According to revPBE, ordered Hf0.5Zr0.5N in P4/mmm (remark: doubtful: it includes the strain energy of another functional's geometry) has an E_f of -1.56 eV per atom.